First-principles data

CdPt2Sc (space group P4/mmm) / WC+SOC / DOS within ~0.2 eV of E_F 0.269 states/eV per atom / mean Fermi velocity ⟨v_F⟩ 7.542 10⁵ m/s
ZnCdNi2Se4 (space group I-42m) / DFT (r2SCAN) / DOS within ~0.2 eV of E_F 0.763 states/eV per atom
Bi2SnAgTe4 (space group P2/m), at 2 GPa / DFT-PBEsol / DOS within ~0.2 eV of E_F 0.560 states/eV per atom
AlCo2Ta2 (space group P4/mbm), +1.5% biaxial strain in the (001) plane / DFT (LDA) (remark: doubtful: the k-mesh, or the interpolation on it, may be too coarse) / DOS within ~0.2 eV of E_F 0.628 states/eV per atom
Fe3Rh2 (space group P4/mmm) / hybrid DFT (HSE06) / DOS within ~0.2 eV of E_F 0.282 states/eV per atom / near-E_F spin polarization -31.37 % / highest spin magnetic moment among all atomic sites 3.725 Bohr magnetons
CoIr2Fe (space group Pmmn), +2% biaxial strain in the (001) plane / MS-B86bl / DOS within ~0.2 eV of E_F 0.916 states/eV per atom / near-E_F spin polarization 42.47 % / highest spin magnetic moment among all atomic sites 2.518 Bohr magnetons
Ga2Mg5La (space group Immm) / DFT (r2SCAN) / DOS within ~0.2 eV of E_F 0.365 states/eV per atom
PtPd2Tl (space group P4/mmm), +1.6% biaxial strain in the (001) plane / hybrid DFT (HSE06) / DOS within ~0.2 eV of E_F 0.444 states/eV per atom / mean Fermi velocity ⟨v_F⟩ 6.186 10⁵ m/s
CoUSr2O6 (space group Fm-3m) / PBEsol+U (remark: doubtful) / DOS within ~0.2 eV of E_F 0.508 states/eV per atom / near-E_F spin polarization -99.91 %
In4AuAgYb2 (space group Amm2), -1.5% uniaxial strain along [010] / rMS-RPBEl (remark: doubtful) / DOS within ~0.2 eV of E_F 0.319 states/eV per atom
IrMnZr (space group Imma), +1.5% biaxial strain in the (001) plane / DFT (LDA) / DOS within ~0.2 eV of E_F 1.053 states/eV per atom / highest spin magnetic moment among all atomic sites 1.958 Bohr magnetons
CdSn3S4 (space group Pm-3m), -1.6% biaxial strain in the (001) plane / revTPSS / DOS within ~0.2 eV of E_F 0.149 states/eV per atom
PdSn (space group Pnma) / rSCAN / DOS within ~0.2 eV of E_F 0.233 states/eV per atom
WC (space group I41/amd), on the lattice of WB / DFT (r2SCAN) / DOS within ~0.2 eV of E_F 0.409 states/eV per atom
HgNiPt4 (space group P4/mmm), on the lattice of Pt4NiZn / MGGAC / DOS within ~0.2 eV of E_F 0.519 states/eV per atom / near-E_F spin polarization -26.66 % / highest spin magnetic moment among all atomic sites 0.999 Bohr magnetons
Mg3Rh2 (space group P-3m1), on the lattice of Rh2In3 / DFT (r2SCAN) / DOS within ~0.2 eV of E_F 0.413 states/eV per atom
InPt5Ge (space group P4/mmm), +0.75% biaxial strain in the (001) plane / hybrid DFT (HSE06) / DOS within ~0.2 eV of E_F 0.352 states/eV per atom / energy relative to the unstrained structure 1.586 meV atom⁻¹ / average in-plane stress (tensile positive) 2.050 GPa
Co2TaMg (space group Fm-3m) / hybrid DFT (HSE06) / DOS within ~0.2 eV of E_F 0.448 states/eV per atom / near-E_F spin polarization 8.14 % / highest spin magnetic moment among all atomic sites 1.275 Bohr magnetons
ScPrOS2 (space group P4/nmm) / PBEsol+SOC / DOS within ~0.2 eV of E_F 1.551 states/eV per atom / highest spin magnetic moment among all atomic sites 1.656 Bohr magnetons / maximum magnitude of the site-projected orbital moment 1.624 Bohr magnetons
Au3Ni2La2 (space group C2/m) / DFT (r2SCAN) / DOS within ~0.2 eV of E_F 0.474 states/eV per atom
Mo2Ta5 (space group R-3m) / WC / DOS within ~0.2 eV of E_F 0.985 states/eV per atom
TiWTaS6 (space group Cm) / DFT (LDA) / DOS within ~0.2 eV of E_F 0.431 states/eV per atom
PbSiC2 (space group Pmm2) / DFT (r2SCAN) / DOS within ~0.2 eV of E_F 0.303 states/eV per atom
In3CuPt2La3 (space group P-62m), +3% shear strain between [0001] and [1-100] / DFT (r2SCAN) / DOS within ~0.2 eV of E_F 0.569 states/eV per atom / energy relative to the unstrained structure 3.118 meV atom⁻¹ / shear stress τ 1.411 GPa
Nb3TaAs2P2 (space group C2), +3% biaxial strain in the (001) plane / DFT (LDA) / DOS within ~0.2 eV of E_F 0.189 states/eV per atom
Co2Ru2NbTi (space group Imm2), +2.25% biaxial strain in the (010) plane, other dimensions held / DFT (r2SCAN) / DOS within ~0.2 eV of E_F 1.233 states/eV per atom / energy relative to the unstrained structure 22.48 meV atom⁻¹ / average in-plane stress (tensile positive) 11.02 GPa
FeRuPtAu5 (space group Pmm2) / DFT (r2SCAN) / DOS within ~0.2 eV of E_F 0.531 states/eV per atom / near-E_F spin polarization -34.05 % / modulus of rigidity (Hill average) 33.81 GPa / VRH-averaged elastic modulus E 95.19 GPa / highest spin magnetic moment among all atomic sites 3.398 Bohr magnetons / Poisson's ratio from the Hill-averaged bulk and shear moduli 0.408
Rh3Zr2Y2 (space group R-3m), -0.5% biaxial strain in the (0001) plane / DFT-PBEsol / DOS within ~0.2 eV of E_F 0.699 states/eV per atom / energy relative to the unstrained structure 0.492 meV atom⁻¹ / average in-plane stress (tensile positive) -0.616 GPa
CrVB2 (space group Amm2), +1.5% biaxial strain in the (001) plane / SCAN+rVV10 / DOS within ~0.2 eV of E_F 0.525 states/eV per atom / mean Fermi velocity ⟨v_F⟩ 3.618 10⁵ m/s
Cd2Zn3S3Se2 (space group R-3m) / DFT-PBEsol / DOS within ~0.2 eV of E_F 0.216 states/eV per atom
InGa4P2N2Sb (space group Cm) / DFT (LDA) / DOS within ~0.2 eV of E_F 0.105 states/eV per atom
Ru3CoW (space group Cm) / MS1 / DOS within ~0.2 eV of E_F 0.909 states/eV per atom